According to PBEsol, AlIn3N3P (space group P3m1, #156) has a density of electronic states g(E) within roughly 0.4 eV on either side of the Fermi level of 0.101 states/eV per atom.
According to r²SCAN, CS2Sc4Se (space group Cmmm, #65) has a density of electronic states g(E) within roughly 0.4 eV on either side of the Fermi level of 0.320 states/eV per atom, a polycrystalline shear modulus in the Voigt-Reuss-Hill approximation of 79.57 GPa, an isotropic Young's modulus in the Voigt–Reuss–Hill (VRH) scheme of 192.6 GPa, an enthalpy of mixing ΔH_mix from the Cmmm end members Sc4CSe3 and Sc4CS3 of -31.27 meV/atom, a Hill-averaged Poisson ratio of 0.210 and a speed of sound (longitudinal, polycrystalline) of 7.298 km/s.
According to PBEsol, lead on the gallium site in Heusler GaMnRu2 (space group Fm-3m, #225) (substituted fraction x = 1/8) (remark: not the ground state) has a density of electronic states g(E) within roughly 0.4 eV on either side of the Fermi level of 0.490 states/eV per atom, a spin polarisation of the electronic states near the Fermi level of 64.50 %, a total magnetization of the cell of 17.97 μ_B and a maximum site-projected spin moment of 2.629 μ_B.
According to HSE06, germanium on the indium site (site 1 of 2) in In3Pt12Ta (space group P4/mmm, #123) (substituted fraction x = 1/6) has a density of electronic states g(E) within roughly 0.4 eV on either side of the Fermi level of 0.349 states/eV per atom.
At the AM05 level, Al3Co2Cu (space group P4/mmm, #123) (remark: doubtful: the average over energy may be far from the value at the Fermi level itself, and can even change the other way) shows a density of electronic states g(E) within roughly 0.4 eV on either side of the Fermi level of 0.415 states/eV per atom.
According to r²SCAN, DyLiSe2 (space group R-3m, #166) has a density of electronic states g(E) within roughly 0.4 eV on either side of the Fermi level of 0.720 states/eV per atom, a spin polarisation of the electronic states near the Fermi level of -90.89 % and a maximum site-projected spin moment of 4.856 μ_B.
At the r²SCAN+rVV10 level, a substitutional nickel dopant in diamond cubic elemental tin (substituted fraction x = 1/32) shows a density of electronic states g(E) within roughly 0.4 eV on either side of the Fermi level of 0.261 states/eV per atom.
According to r²SCAN+D3(BJ)-ATM, gallium on the zinc site in LaPt2Zn2 (space group I4/mmm, #139) (10% Ga substitution) has a density of electronic states g(E) within roughly 0.4 eV on either side of the Fermi level of 0.438 states/eV per atom.
According to HSE06, a neutral vacant platinum site (site 2 of 3) in AuMg2Pt5 (space group Pbam, #55) (32-site supercell) has a density of electronic states g(E) within roughly 0.4 eV on either side of the Fermi level of 0.572 states/eV per atom.
According to HSE03, Au substituting for Ag in La4Pt3Ag (space group Pmm2) (1 in 4) has a density of electronic states g(E) within roughly 0.4 eV on either side of the Fermi level of 0.693 states/eV per atom.
At the HSE06 level, AlB2-type NbB2 (space group P6/mmm) shows a density of electronic states g(E) within roughly 0.4 eV on either side of the Fermi level of 0.273 states/eV per atom.
At the PBEsol level, carbon on the nitrogen site (site 7 of 8) in Cr3N8Ti5 (space group P4mm, #99) (6.25% C substitution) shows a density of electronic states g(E) within roughly 0.4 eV on either side of the Fermi level of 0.510 states/eV per atom, a spin polarisation of the electronic states near the Fermi level of 14.96 %, a total magnetization of the cell of 11.94 μ_B and a maximum site-projected spin moment of 1.971 μ_B.